- Sc2LiAlGa (space group Pmc21): r2SCAN+rVV10 electronic density of states near the Fermi level (within about 0.4 eV) 0.679 states/eV per atom, energy relative to the composition-weighted average of Sc2LiGa2 and Sc2LiAl2 in their P4/mbm forms -0.213 meV per atom
- Cs2CdGeTe4 (space group I-42m), (100) surface, 13.5 Å film: WC ionization potential 5.03 eV
- Tl2TcCl6 (space group Fm-3m), neutral Tc-on-Tl antisite defect (Tc_{Tl}), 36 atoms per supercell: MS-PBEl (remark: doubtful: the average over energy may be far from the value at the Fermi level itself, and can even change the other way) electronic density of states near the Fermi level (within about 0.4 eV) 0.908 states/eV per atom
- CdZnO2 (space group I-42d), neutral O interstitial, 32-atom cell: r²SCAN maximum host-atom displacement 0.907 Å